With transition-state theory on r2SCAN+rVV10, we obtain for the reaction EtOH → C2H5O* + H* (by C-H scission, on the surface's metal atoms; EtOH = ethanol) on bare TiN(100) (1.16 nm² cell, gas at 10 Pa) (remark: this method missed its lab check on sticking probabilities; assumes that the H is carried off; with estimated vibrations) a log10(r_net / s⁻¹) per site at 150 °C, competing reactions neglected of -9.2, a log10(r_net / s⁻¹) per site at 250 °C, competing reactions neglected of -7.4, a log10(r_net / s⁻¹) per site at 350 °C, competing reactions neglected of -6.2 and a log10(r_net / s⁻¹) per site at 450 °C, competing reactions neglected of -5.2.

With HSE06 on r2SCAN geometries, we obtain for an O atom (of a hydroxyl; neighbours In at 2.14 Å (which has 6 O), In at 2.18 Å (6 O), In at 2.22 Å (6 O); H at 1.020 Å; 1.02 Å from the defect) at interstitial H (charge -1; as a hydroxyl; nearest metals Zn at 2.4 Å, Zn at 2.6 Å, Ga at 2.7 Å, In at 2.8 Å and In at 2.8 Å) in amorphous In-Ga-Zn-O (In:Ga:Zn = 4:2:3) (remark: such values missed their lab check; a learned potential made the glass; metals trap two of the electrons, and in HSE06 such forms are almost never as stable as charge +1) a C_Q (e²qQ/h) of ¹⁷O of -3.57 MHz and an electric field gradient asymmetry parameter of 0.37.